PBE+D3(BJ) run on SnCuO2 [No. 99], 2D sheet, 1-layer finished: work function Φ = 5.04 eV
MACE-MPA-0 (machine-learned potential) run on HfZr2N3 [No. 139] finished: G_VRH = 127.6 GPa, modulus of elasticity (Hill average) = 328.7 GPa, elastic stiffness coefficient c11 = 422.9 GPa, elastic stiffness coefficient c12 = 213.7 GPa, elastic stiffness coefficient c13 = 143.7 GPa, elastic stiffness coefficient c33 = 478.3 GPa
PET-OMat-S (machine-learned potential) run on Mg6SbPAs2 [Fmm2] finished: polycrystalline transverse sound velocity = 2.958 km s⁻¹, θD from elastic constants = 334.6 K
hybrid DFT (HSE06) run on ordered Sn0.5Ge0.5S0.5Se1.5 [No. 6], 2D sheet, 2 monolayers (remark: doubtful) finished: conduction band minimum below the vacuum level = 5.33 eV